Simulation summary

We ran r2SCAN+rVV10 on the band of the antisymmetric Si-Cl stretch of Cl bonded to Si (2 modes per cell) at the reacting site after the step SiCl2(g) + Cl* → SiCl3* (at a surface Si atom) on Si(001)-(2×1):Cl surface (slab model with a cell area of 2.4 nm²) (remark: the product may have lower forms) and found that its harmonic wave number of the lowest-energy mode in the band is 578 cm^-1, its highest harmonic normal-mode frequency within the band is 593 cm^-1, its harmonic frequency ω seen with the IR field perpendicular to the surface plane is 579 cm^-1 and its harmonic wavenumber for an electric field parallel to the surface is 590 cm^-1.
We ran r2SCAN+rVV10 on the band of the bend of OH bonded to Si (mixed with the Si-O stretch of OH bonded to Si; the lower in wavenumber of 2 such; 3 modes per cell) at the reacting site before the step O-H* + SiH3(NiPr2) → O-SiH3* + HNiPr2 on Q³ α-cristobalite SiO2(101) surface (4.9 SiOH nm⁻²) (slab model with a cell area of 1.6 nm²) (remark: such values missed their lab check in r2SCAN+rVV10) and found that its harmonic wave number of the lowest-energy mode in the band is 901 cm^-1, its highest harmonic normal-mode frequency within the band is 915 cm^-1, its harmonic frequency ω seen with the IR field perpendicular to the surface plane is 915 cm^-1 and its harmonic wavenumber for an electric field parallel to the surface is 909 cm^-1.